crystal; symmetry; system; functional; remark; result
BaZrO3 perovskite with 2 Er on Zr sites and 1 oxygen vacancy per 8 f.u.; -; energetically lowest arrangement found, zero-stress geometry, Pmm2, pseudocubic a ≤ b ≤ c, monodomain at 0 K, strain-clamped; r²SCAN+rVV10 with PBEsol's Born charges and ε∞; "not checked against measurements; the cell is polar, so this may be a frozen ferroelectric's response"; "permittivity between fields of ±1 MV/cm (along a) 43.0; polarization induced by 1 MV/cm (along a) 3.72 μC/cm²; energy density stored at 1 MV/cm (along a) 1.85 J/cm³"
BPSG with an atomic ratio B:P:Si = 3:2:14 (modeled as Si28B6P4O75); -; reaction P=O + H2 → P(H)-OH of one molecule with one P=O bond, d(P=O) = 1.45 Å at one site picked for a low product energy, attacked P coordination 4 O, double-bonded O coordination 1 P; r²SCAN+rVV10; "this method missed its lab check on reaction energies; the glass is a bond-switching model"; "free energy of reaction (each gas at 1 bar, 25 °C) 0.92 eV; free energy of reaction (each gas at 1 bar, 400 °C) 1.42 eV; free energy of reaction (each gas at 1 bar, 900 °C) 2.10 eV"
N2O on Ru(0001) with 5.9 preadsorbed CH3 per nm²; -; periodic surface cell of 1.02 square nanometres; rev-vdW-DF2; -; "shortest bond from adsorbate N to surface Ru 1.95 Å; shortest bond from adsorbate O to surface Ru 2.01 Å; N-N bond length within the adsorbate 1.21 Å; N-O bond length within the adsorbate 1.41 Å"
ruthenium monosilicide (RuSi); Pm-3m, No. 221; Sc diffusion by exchange with a vacancy, occupying the Si lattice site, associated with a missing Si atom; r²SCAN; not checked against measurements; solute-vacancy binding energy (positive if they attract) -0.12 eV
4H-silicon carbide; P63mc, No. 186; nearest-neighbor Be_{Si}–Cl_{C} pair, 4H polytype, charge 0, spin 1/2, on the hexagonal site of C and the quasi-cubic site of Si, about C1 symmetry, nucleus: C with 4 Si at 1.83 to 1.90 Å, 1.83 Å from the atom with the most spin, the lower in isotropic coupling's size of 2 such; DD-PBE0 on HSE06 geometries; -; "isotropic ¹³C hyperfine coupling a 22.7 MHz; axial ¹³C hyperfine coupling b (A∥ = a + 2b) 2.23 MHz; net spin on the atom (in its Voronoi cell) 0.030 electrons"
wurtzite GaN; P63mc; As on N's site next to Mn on Ga's site, charge +2, spin 1, about C3v symmetry, nucleus: Ga with 4 N at 1.93 to 2.03 Å, 3.26 Å from the atom with the most spin, mean of 6 alike; HSE; the isotropic part lacks core polarization; "isotropic ⁶⁹Ga hyperfine coupling a 29.5 MHz; axial ⁶⁹Ga hyperfine coupling b (A∥ = a + 2b) 0.99 MHz"
gaseous InMe3(NCMe); -; name: (acetonitrile)trimethylindium; G0W0@ωB97X-D3(BJ)//ωB97X-D3(BJ); -; binding energy of occupied level 1 (counted from the highest, with levels of like energy grouped) 8.4 eV
InGaZnO4 (amorphous, quench rate = 3 K/ps); -; "O atom (neighbours Ga at 1.91 Å (which has 5 O), In at 2.07 Å (5 O), In at 2.12 Å (5 O); 2.42 Å from the defect) at an O vacancy (charge +2; the missing O was bonded to 3 In and 1 Zn; nearest metals In at 2.2 Å, In at 2.3 Å, In at 2.6 Å, Zn at 2.7 Å and Ga at 3.1 Å)"; LAK with a full core hole on r²SCAN geometries; "such values missed their lab check; a learned potential made the glass"; "shift of the onset of the O K-edge absorption (relative to the same atom without the defect) -0.23 eV; shift of the centroid of the O K-edge absorption (relative to the same atom without the defect) -0.25 eV"